First-principles data

Compound & Space group & Case & observed & Theory & Result \\
\hline
CrB-type nickel monoboride & - & -2.4% isotropic strain within the (100) plane & - & PET-OMAD-S (machine-learned potential) & energy relative to the unstrained cell 10.86 meV/atom; mean in-plane stress, positive in tension -9.713 GPa \\
Li$_{8}$Se$_{3}$O & Pm$\bar{3}$m & - & - & PBE & mean electronic relative permittivity 4.219; long-wavelength refractive index (mean over directions) 2.054; birefringence (extraordinary less ordinary index) 0.000 \\
K4H3Br & Pm-3m & - & - & PBEsol & electron effective mass 0.53 m_e \\
KAs$_{4}$O$_{6}$Br & P6/mmm & - & - & PBEsol+SOC & theoretical band gap 2.84 eV \\
KScTe$_{2}$ & R$\bar{3}$m & - & - & LAK & lowest optical phonon at the zone centre (negative if imaginary) 91.06 cm⁻¹ \\
ordered ZnS$_{0.5}$Se$_{0.5}$ & P3m1 & -1.5% isotropic strain within the (0001) plane & - & MACE-MPA-0 (machine-learned potential) & energy relative to the unstrained cell 4.181 meV/atom; mean in-plane stress, positive in tension -2.078 GPa \\
hexagonal close-packed osmium & - & - & a = 2.731, c = 4.32 Å (hcp, 293 K), density 22.4 g/cm³ (hcp, 298 K) & PBEsol & lattice constant a 2.728 Å; lattice constant c 4.310 Å; density 22.74 g/cm³; mean distance to the nearest neighbour 2.669 Å; shortest distance from Os to its first shell of neighbours 2.669 Å; longest distance from Os to its first shell of neighbours 2.728 Å \\
YIr2 & Fd-3m & on the lattice of YAl2 & - & WC & density of states within about 0.2 eV of the Fermi level 0.708 states/eV per atom \\